Simulation summary

According to r2SCAN+rVV10, the etch step (*Ge)(*Si)SiCl2 + HCl(g) → (*Ge)SiCl3 + *SiH (HCl breaking the Si-Si back bond; once the site has reacted with 1 Cl2; Ge in place of one of the site's Si neighbours) on Si(100)-(2×1):Cl with one Cl per dimer atom (1.18 nm² cell) (remark: includes the strain of a crowded layer) has a change in the cell's outward dipole (after the step, with any gaseous product gone, from the surface before the step) of 0.00 e Å.
At the r2SCAN+rVV10 level, the etch step (*O)3Si(SH) + HF(g) + H2O(g) → (*O)2SiF(SH) + *OH + H2O(g) (HF breaking the Si-O back bond, with H2O as the proton's relay) on low-cristobalite SiO2(101) carrying 4.9 single silanol (≡Si–OH) sites per nm² (1.63 nm² cell) shows a change in the cell's outward dipole (after the step, with any gaseous product gone, from the surface before the step) of 0.15 e Å.
At the r2SCAN+rVV10 level, the etch step (*N)2(*NH)TiF + HF(g) → (*N)2TiF2···*NH2 (HF adding across the Ti-N back bond (to *NH); Ti in place of the reacting Si atom) on β-Si3N4(0001) with 6.0 NH2 and 6.0 NH per nm² (1.50 nm² cell) shows a change in the cell's outward dipole (with the products adsorbed, from the surface before the step) of -0.12 e Å.